Computed values

DD-PBE0 on HSE06 geometries run on monoclinic HfO2 (P21/c, #14), lanthanum–hydrogen defect pair (La_{Hf}–H_{i}), charge -1, spin 1/2, about C1 symmetry, nucleus: Hf with 7 O at 2.04 to 2.24 Å, 5.64 Å from the atom with the most spin (remark: hardly checked against measurements for such a metal; this charge is never the stable one; the orbital term is left out, and may be large; the isotropic part lacks core polarization) finished: isotropic hyperfine coupling constant of ¹⁷⁷Hf = 14.3 MHz, ¹⁷⁷Hf anisotropic hyperfine parameter b (A∥ = a + 2b) = -0.39 MHz
r2SCAN on HSE06 geometries run on monoclinic ZrHfO4 (Pc, #7), titanium replacing hafnium, polar orthorhombic phase, Hf and Zr in alternate (001) planes, charge -1, spin 1/2, about C1 symmetry, nucleus: Hf with 7 O at 2.04 to 2.30 Å, 3.75 Å from the atom with the most spin (remark: hardly checked against measurements for such a metal; the isotropic part lacks core polarization) finished: isotropic hyperfine coupling constant of ¹⁷⁷Hf = 1.07 MHz, ¹⁷⁷Hf anisotropic hyperfine parameter b (A∥ = a + 2b) = 0.17 MHz
r2SCAN on HSE06 geometries run on HfSiO4 (I41/amd), vacancy of Si, charge 0, spin 1, about C1 symmetry, nucleus: Hf with 8 O at 2.01 to 2.39 Å, 3.32 Å from the atom with the most spin (remark: a lower, rearranged state exists; the state is in doubt; the isotropic part lacks core polarization) finished: isotropic hyperfine coupling constant of ¹⁷⁷Hf = 5.40 MHz, ¹⁷⁷Hf anisotropic hyperfine parameter b (A∥ = a + 2b) = 1.45 MHz